Compound	System	Method	Remark	Binding energy offset of the hafnium 4f7/2 photoemission peak from the substrate's own peak [eV]
bare (001) surface of monoclinic HfO$_{2}$	surface Hf atom (bonded to 4 O, and to F of the adsorbate; 0.9 Å below the adsorbate-free surface's top heavy atom) beside intact adsorbed BF3, coverage 0.95 × 10¹⁴ cm⁻²	HSE06 ΔSCF on r2SCAN+rVV10 geometries	its lab check passed, but had no case like this; the surface is metastable, as it has a lower form; partly dissociated, with a bond stretched by over 18%; at best metastable, as a reacted form is lower; a bond of the surface opens; less sure for a transition metal in a compound	0.29